First-principles data

With hybrid DFT (HSE06), we obtain for WPtCu (P4/nmm) (-2% biaxial strain in the (110) plane) a calculated band-gap energy of 0.0 eV.
With DFT (PBEsol), we obtain for TaZr2TiN4 (Pmm2) an atomic volume of 11 Å^3/atom.
With SevenNet-l3i5+D3(BJ) (machine-learned potential), we obtain for BeZnBr4 (I222) an atomic volume of 28 Å^3/atom.
With DFT (r2SCAN), we obtain for Zr2Pt2GaSb (I-42d) (uniaxial strain ∥ [110]: +1.6%) an average transverse strain of -0.463 %.
With GLLB-SC, we obtain for SrBi2O4 (C2/m) (on the lattice of CaBi2O4) a calculated band-gap energy of 3.6 eV.
With DFT (r2SCAN), we obtain for Nb4Ni (Fmmm) (at 4 GPa) a length of lattice vector a of 3.395 Å, a unit-cell edge length b of 4.282 Å, a lattice parameter c of 22.18 Å, a ρ of 8.866 g/cc, an average nearest-neighbor distance ⟨d_NN⟩ of 2.634 Å and a smallest first-neighbour distance of nickel of 2.569 Å.
Calculations on ordered Cd0.25Zn0.75Se0.75Te0.25 (Pmm2) with DFT-LDA (remark: without LO-TO splitting) yield a highest phonon wavenumber at q = 0 (without LO–TO splitting) of 230 cm-1.
Measurements on WS2 (3R, R3m) at ambient pressure find an optical gap of 2.07 eV. With HSEsol, we obtain for 3R-tungsten disulfide (R3m) (at 0.5 gigapascals) a calculated band-gap energy of 1.5 eV.
Calculations on ZnWO4 (P2/c) (+2.4% uniaxial strain along [001]) with hybrid DFT (HSE06) yield a calculated direct gap E_g,dir of 4.411 eV.
With DFT (PBEsol), we obtain for CsNa2As (Fm-3m) a wavenumber of the lowest-lying optical phonon at the Brillouin zone centre (negative if imaginary) of 61.65 cm-1 and an optical anisotropy Δn (n_e − n_o) of 0.000.
Calculations on ordered Cs0.5Rb0.5S (Imm2) with DFT (r2SCAN) yield an atomic volume of 41 Å^3/atom.
Calculations on KSrRhH6 (F-43m) (+2% (110) biaxial strain) with RS-DDH yield a calculated direct gap E_g,dir of 5.564 eV.